Calculated properties

We ran r²SCAN+rVV10 on the etch step *AsH2 + *AsH → *As + AsH3(g) (AsH3 forming from AsH2 and a neighbouring AsH; once the site has reacted with 3 HBr) on clean In₀.₅Ga₀.₅As(110) surface (1.46 nm² slab model) (remark: the alloy is an ordered stand-in; the product's form varies between like surfaces) and found that its Δμ per cell along the outward normal (final minus initial surface, any gaseous product removed) is -0.17 e Å.
We ran harmonic transition-state theory on r²SCAN+rVV10//rev-vdW-DF2 on the reaction HCOOH* → HCO* + OH* on Mo(110) precovered with 2.9 (CH3)3CN per nm² (1.75 nm² cell) (remark: the same calculation in rev-vdW-DF2 missed its lab check on clean surfaces' barriers; any barrier to entering the layer is left out) and found that its log₁₀ of the reaction probability per gas-surface collision at 300 °C, without blocking by the layer is 0.0.
When a defect pair of a S atom occupying an O lattice site and an O-site vacancy in baddeleyite-type hafnia (at O sites with 3 Hf neighbors (average 2.08 Å) and 3 Hf neighbors (average 2.08 Å), spin moment 1 μB in the +3 charge state and 0 μB in the +2 charge state, with the +3 charge state in a metastable structure) is calculated with HSE06 (remark: it has rearranged away from the named sites; one charge is never the lowest (negative U); such energies were too low in their lab check), the vertical emission energy for radiative electron capture at charge state +3 is 3.74 eV.
When ruthenium thermal ALD on the Ru(0001) surface by alternating Ru(PF₃)₅ and O₂ pulses (doses: 10 Pa for 2 s then 100 Pa for 10 s, with 5 s purges) is calculated with a mean-field microkinetic model on r²SCAN+rVV10//rev-vdW-DF2 (worse than guessing on published processes) (remark: this model missed its lab check; no growth of Ru, with solid RuO2 favoured; that may be false, as this functional puts deposition too far uphill), the net growth per cycle (GPC) of Ru at 200 °C is 0.015 atoms/nm².
When an O atom (in CHO2; bonded to C, and to 2 La of the surface; accepting an H bond from O) of the adsorbed product of the step OH* + HCOOH → O2CH* + H2O on hexagonal La₂O₃(0001) hydroxylated to 10.0 OH groups/nm² (at a coverage of 0.83/nm²) is calculated with HSE06 ΔSCF on r²SCAN+rVV10 geometries (remark: its lab check passed, but had no case like this; one of several forms of this termination; the surface is metastable, as it has a lower form; the product may have lower forms; a little less sure, as it converged slowly), the O 1s binding energy (referenced to the vacuum level of the adsorbate-free surface, calibrated to one measured line) is 535.85 eV.
When the surface reaction CHC(O)CHC(CH)O_ads → CHC(O)CC(CH)O_ads + H_ads on single-crystal Ir(100) is calculated with harmonic transition-state theory on rev-vdW-DF2 (remark: this method missed its lab check on barriers; the barrier may be far too high, as the top wasn't joined to the reactant; no saddle, as the path falls straight to the products), the log10(k_f/s⁻¹) at 200 °C is 9.4, the log10(k_f/s⁻¹) at 300 °C is 10.3, the log10(k_f/s⁻¹) at 400 °C is 10.9 and the base-10 logarithm of the per-site reverse rate constant in s⁻¹ at 300 °C and unit coverages is 4.4.
When an O atom (bonded to 1 In and 2 Ga; 3.88 Å from the defect) at interstitial H (charge -1; as H on metal; nearest metals In at 1.8 Å, Ga at 2.5 Å, Ga at 2.7 Å, Ga at 2.9 Å and Ga at 3.0 Å) in non-crystalline In-Ga oxide of metal composition In:Ga = 1:5 is calculated with HSE06 on r²SCAN geometries (remark: such values missed their lab check; a learned potential made the glass; usually not the lowest form at this charge), the ¹⁷O quadrupolar coupling constant C_Q is 5.72 MHz.
We ran GGA-PBEsol on the band of the antisymmetric Zn-O stretch of O bonded to Mo and three Zn (mixed with the antisymmetric Mo-O stretch of O bonded to Mo and three Zn; the higher in wavenumber of 2 such; one mode per cell) at the reacting site after the step MoO2Cl2 → MoO2Cl* + Cl* on wurtzite-phase ZnO(101̄0), clean (A_cell = 1.3 nm²) (remark: not checked against measurements; the product may have lower forms; less sure, as it couples to atoms that were held) and found that its absolute IR intensity A per cell (E-field perpendicular to the surface) is 0.0 km/mol.
When the reaction O-Co(acac)2* + H2O → O-Co(OH)(acac)* + Hacac (co-reactant's ligand exchange; following O-H* + Co(acac)3 → O-Co(acac)2* + Hacac; the grafted Co is bonded to one O and one OH of the surface) on hydroxylated (101) surface of α-cristobalite SiO₂, 4.9 OH nm⁻², all single silanols (lateral cell area of 1.63 nm²) is calculated with RPBE//r²SCAN+rVV10 (remark: not checked against measurements; a structure isn't fully relaxed; its electronic state is in doubt), the net reaction energy including product desorption, from separated reactants to separated products is 0.93 eV and the desorption energy of the gas-phase product is 0.32 eV.
When Cu randomly substituted for Rh in rhodium metal (Rh) (Fm3̄m) (N_defects/N_sites = 5.8/100) is calculated with LDA on PBEsol geometries, the DOS at E_F is 1.3 states/(eV atom).
We ran r²SCAN on a C dangling-bond center (C occupying an outermost-layer Si site, three back bonds to C) near the interface in model 4 of SiO₂ on the (0001) and (000-1) faces of 4H-SiC (0.9 Å into the 4H-SiC from interface 1, the Si face, (0001), of 4H-SiC against SiO2, total charge 0, reaction: C-H + NH3 → C-NH2 + H2) (remark: one path at one site in one model; the bonds that change differ from those named; not checked against measurements) and found that its energy of the initial state with respect to a lone neutral passivated site and a free NH₃ molecule is 0.29 eV, its transition-state energy relative to the isolated neutral passivated site and gas-phase NH₃ is 4.09 eV and its E_final − [E(isolated neutral passivated site) + E(NH₃, gas)] is 1.21 eV.
We ran r²SCAN on W-for-Mo substitution at the CSL interface of tetragonal MoSi₂(110) and TiN(111) (Ti-terminated) (one impurity atom per 0.71 nm², near-coincidence match of 4:9 surface cells, in-plane rotation 0.1°, misfit accommodated by straining TiN 0.9% and 0.6%) (remark: not checked against measurements; an idealized interface, with no sites tried inside the TiN; the conductor would break within itself first) and found that its ΔE_seg (substitutional site in bulk MoSi₂ → TiN fracture surface, < 0 if bound) is 4.10 eV.
When the reaction SiH₂Cl₂* → SiHCl₂* + H* on Ni-terminated δ-Ni₂Si(100) (axes b < a < c) precovered with 13.4 Si per nm² (lateral cell area: 1.05 nm²) is calculated with harmonic transition-state theory on RPBE//rev-vdW-DF2 (remark: the surface itself rearranges; the reactant is unbound in this method, so this means little), the log10(k_f/s⁻¹) at 200 °C is 5.6, the log10(k_f/s⁻¹) at 300 °C is 6.8 and the log10(k_f/s⁻¹) at 400 °C is 7.6.
We ran DD-RSH-CAM on a Ce atom occupying a Mo lattice site in 2H-molybdenum disulphide (P6₃/mmc) (remark: less sure for a partly filled d or f shell; not checked against measurements) and found that its (2-/-) thermodynamic transition level below the conduction band edge is 0.68 eV.
When the band of the C-H stretch of CH3 bonded to N (one mode per cell) at the reacting site after the step Hf(NMe2)4 → Hf(NMe2)3* + NMe2* on bare GaN(101̄0) (A_cell = 1.0 nm²) is calculated with GGA-PBEsol (remark: not checked against measurements; the product may have lower forms; rough, from few k-points), the infrared intensity per cell, sum of the two in-plane polarizations is 21 km/mol.
We ran r²SCAN-D4//ωB97X-D3(BJ) on the homogeneous gas-phase protolytic reaction between TaCl₅ and CH₃SH producing Ta(CH₃S)Cl₄ and HCl (remark: the same calculation in ωB97M-V missed its lab check on transition metals' reaction enthalpies) and found that its enthalpy change of the reaction at 298 K is 19.2 kJ/mol.
When the F_O defect in amorphous InGaZnO₄ with a low mass density of 4.75 g cm⁻³ (at an O site with original bond lengths of 1.95, 2.00 and 2.05 Å (Zn–O) and 2.06 Å (In–O)) is calculated with HSE06 (remark: a learned potential made the glass; not checked against measurements; one site in one model), the Fermi level, counted upwards from the conduction band minimum, at which the ion takes two electrons and parts into a neutral O vacancy and a distant ion (charge +1) is 0.55 eV.
When NO adsorbed on bare θ-TaN(0001), ending in Ta (coverage 1.12 per nm², reacted: split into N (on Ta) and O (on Ta), 1 N-O bond opened) is calculated with r²SCAN+rVV10 (remark: this method missed its lab check; the surface is metastable, as it has a lower form; other products may be lower), the reaction energy for chemisorption from the gas, with reaction at the surface (negative = exothermic) is -9.64 eV.
When a Ga atom (with a share of the trapped electrons; neighbours O at 1.86, 1.90 and 1.94 Å; nearest metal Ga at 2.46 Å; 1.56 Å from the defect) at an O vacancy (charge 0; the missing O was bonded to 3 Ga and 1 Zn; nearest metals Ga at 1.6 Å, Ga at 1.8 Å, Ga at 2.1 Å, Zn at 2.7 Å and Ga at 3.5 Å) in non-crystalline Ga-Zn oxide of metal composition Ga:Zn = 5:1 is calculated with r²SCAN (remark: such values missed their lab check; a learned potential made the glass), the ⁷¹Ga quadrupole coupling C_Q (eQV_zz/h) is -17.9 MHz and the quadrupole asymmetry parameter η is 0.63.
We ran HSE06 (partly with r²SCAN force constants) + T-matrix and Boltzmann transport on a Zn interstitial in monoclinic gallium(III) oxide (defect charge +2, conc. 1E20 cm-3, w/o free-carrier scattering, directional avg.) (remark: the same calculation in r2SCAN missed its lab check on dopants that give free carriers; the defect's scattering is probably a little low) and found that its phononic thermal conductivity k_ph at 200 K is 17.2 W/m·K, its phononic thermal conductivity k_ph at 400 K is 9.15 W/m·K and its phononic thermal conductivity k_ph at 600 K is 6.43 W/m·K.
When MgZnO₂ (Pmc21) with Mo replacing 6.25% of the Zn atoms, i.e. 1.3×10²¹ Mo atoms per cm³ (ordered alloy, periodic array of neutral dopants, at the undoped r2SCAN lattice, site symmetry 1, no spin-orbit coupling) is calculated with HSE06 on r²SCAN geometries (remark: not checked against measurements; another form is close in energy, and other methods may prefer it; one dopant per cell can't show mixed charge states), the number of free carriers per dopant atom in the host bands is 0.00.
We ran r²SCAN ΔSCF on r²SCAN+rVV10 geometries on a surface Ti atom (bonded to 5 N, and to Cl of the adsorbate; level with the adsorbate-free surface's top heavy atom; one of 2 alike) beside the adsorbed product of the step TiCl4 → TiCl3* + Cl* on clean TiN(100) (at a coverage of 0.86/nm²) (remark: its lab check passed, but had no case like this; not fully relaxed in its magnetic state; its calibration, in a metal, may not carry over; the product may have lower forms) and found that its E_B(Ti 2p3/2) (E_F = 0, calibrated to one experimental line) is 454.78 eV.
We ran r²SCAN+rVV10 on a surface Ta atom (bonded to 10 Ta, and to Cl of the adsorbate; 0.1 Å above the adsorbate-free surface's top heavy atom; one of 4 alike) beside reacted SiHCl3 (split into ClSi (on Ta), H (on Ta) and 2 × Cl (on Ta)) on clean Ta(110) surface (at a coverage of 0.81/nm²) (remark: other products may be lower) and found that its smallest bond length d(Ta–Ta) is 2.75 angstrom, its length of the longest tantalum–tantalum bond is 3.42 angstrom and its distance from surface Ta to the bonded Cl atom of the adsorbate is 2.56 angstrom.
We ran r²SCAN-D4//ωB97X-D3(BJ) on the product complex of RhCl₃ + Al(N(CH₃)₂)3 = Rh(N(CH₃)₂)Cl₂ + Al(N(CH₃)₂)2Cl (gas-phase ligand exchange) (singlet state) (remark: not checked against measurements; a ground state's spin is unsure) and found that its enthalpy at 298 K with respect to the infinitely separated reactants is -368.2 kJ/mol.
We ran HSE06 on an Au atom occupying a Ga lattice site in gallium(III) arsenide (GaAs) (charge 0, spin 1, about C3v symmetry, nucleus: Au with 4 As at 2.47 to 2.53 Å, part of the defect and with the most spin) (remark: transition-metal guests' couplings missed their lab check; the ground state is unsure; sensitive to the k-mesh; the orbital term is left out, and may be large) and found that its principal component of the ¹⁹⁷Au HFC tensor with the smallest absolute value is -40.2 MHz, its ¹⁹⁷Au principal hyperfine coupling constant of intermediate magnitude is -40.2 MHz, its largest-magnitude ¹⁹⁷Au hyperfine A-tensor eigenvalue is -58.4 MHz and its core-polarization contribution to the isotropic ¹⁹⁷Au hyperfine coupling is -15.7 MHz.
We ran PBEsol on HSE06 geometries on B on Mg's site next to B on Mg's site in MgO (Fm-3m) (charge +1, spin 1/2, about C2 symmetry, nucleus: O with 6 Mg at 2.08 to 2.20 Å, 2.79 Å from the atom with the most spin, mean of 2 alike) (remark: this charge is never the stable one) and found that its ¹⁷O isotropic hyperfine coupling constant is -3.26 MHz, its ¹⁷O dipolar hyperfine coupling T (A∥ = a_iso + 2T) is -0.49 MHz, its ¹⁷O C_Q is 0.59 MHz and its N↑ − N↓ in the atom's Voronoi cell is 0.002 electrons.
When a monolayer of Al₂SeTe₂ adopting the α-In₂Se₃ structure, layer sequence Te–Al–Te–Al–Se from top to bottom (relative to the fourfold-metal-below polar form, a polar AbBaC stacking on its own relaxed lattice) is calculated with LDA (remark: not checked against measurements; rough, as the gap is nearly or fully closed; the gap closes away from the polar form, so it's sensitive to the k-mesh), the energy relative to the polar phase is -6.24 meV per 5-atom cell.
When aqueous Hf–N bond cleavage by H₂O₂ (O–O bond intact) in the Hf(OH)₃-NH₂ cluster model of an oxidized hafnium nitride surface (extra explicit waters: 3, etchant: 1 M, path: new group binds to the metal first) is calculated with ωB97M-V/C-PCM//B3LYP-D4 (remark: this method missed its lab check; includes the metal's uptake of water; the metal may hold too few waters), the ΔG(separated reactants → Int3, 25 °C) with the bond unbroken and a new metal-bound group other than H₂O is -143.8 kJ/mol, the Gibbs free energy of the fourth transition state (Hf-N bond cleavage) relative to the separated reactants at 25 °C is -90.8 kJ/mol and the ΔG of the product complex vs. separated reactants (25 °C) is -130.4 kJ/mol.
When Al on Si's site next to a vacancy of C in 3C-SiC (F-43m) (in its lowest form at each charge) is calculated with r²SCAN (remark: not checked against measurements), the Ω_rel at q = 0 is 1.5 Å^3, the (dE_f/dε_∥)_min over orientations, (001) biaxial strain, tension positive, q = 0 is -67 meV/%, the largest (most positive or least negative) strain derivative of the formation energy among defect orientations, (001) biaxial tension, q = 0 is 48 meV/%, the strain derivative of the defect formation energy for uniaxial stress along [110] (tensile strain positive), charge state 0, minimum over defect orientations is -78 meV/% and the rate of change of the formation energy with uniaxial-stress tensile strain along [110], q = 0, highest value over orientations is 39 meV/%.
When the gas-phase protolysis WF6 + CH3SH → W(CH3S)F5 + HF is calculated with r²SCAN-D4//ωB97X-D3(BJ) (remark: the same calculation in ωB97M-V missed its lab check on activation energies), the ΔH‡(298 K) relative to separated reactants on the singlet surface is 76.1 kJ/mol.
We ran r²SCAN+rVV10 on one niobium atom on an unsupported 1H-WS₂ monolayer with two neighbouring sulfur vacancies on the upper side (at the saddle point for penetration through the sheet) and found that its E_def(sheet) is 3.73 eV.
We ran r²SCAN on a substrate-free layer, 0.91 nm thick, parallel to the (112) plane of titanium trialuminide (Al₃Ti) (I4/mmm) (TiAl3-type structure, 4-atomic-layer film) (remark: this method missed its lab check on elements' work functions; magnetic here, unlike the bulk, perhaps spuriously) and found that its workfunction ϕ is 4.18 eV.